| compound | case | theory | remark | ⁶⁹Ga nuclear quadrupole coupling eQV_zz/h [MHz] | ∫(ρ↑ − ρ↓) dV over the atom's Voronoi cell [electrons] |
|---|---|---|---|---|---|
| hexagonal gallium(III) nitride | gallium-site vacancy paired with a substitutional indium impurity at the gallium site, charge 0, spin 3/2, about Cs symmetry, nucleus: Ga with 4 N at 1.93 to 1.94 Å, 3.91 Å from the atom with the most spin, mean of 2 alike | DD-PBE0 on HSE06 geometries | - | 7.28 | -0.001 |
| monoclinic gallium(III) oxide | substitutional carbon impurity at the oxygen site paired with a substitutional beryllium impurity at the gallium site, charge 0, spin 1/2, on the Ga site with 4 O at a mean 1.84 Å and the O site with 3 Ga at a mean 1.87 Å, about C1 symmetry, nucleus: Ga with 3 O at 1.83 to 1.89 Å and 1 C at 1.96 Å, 1.96 Å from the atom with the most spin | r2SCAN on HSE06 geometries | this charge is never the stable one | -39.3 | 0.013 |